First-principles data

With B3LYP-D4/C-PCM with no outer waters, we obtain for aqueous [MoO2(C2HO4)2(C2H2O4)] (distorted octahedral, singlet, ligand bound by 4 carboxyl O, protonated at carboxyl O ×4; ligand, in any protonation state: oxalate) a shortest distance from Mo to a coordinated carboxyl O atom of 1.962 Å, a longest Mo–O(carboxyl) bond length of 2.349 Å and a Mo–O bond length for the oxo ligand of 1.686 Å.